First-principles data

C2H6S2 in P2_12_12_1, No. 19 by mBEEF => computed direct band gap 4.904 eV
Ga2SiO5 in Pnma by DFT-HSE06 => computed direct band gap 5.485 eV
CaZnOTe in P63mc, on the lattice of SrZnOTe by TM => computed direct band gap 1.697 eV
C3H5AuClN in P2_1/m, No. 11, at 1 GPa by HSE06+D3(BJ) => computed direct band gap 4.624 eV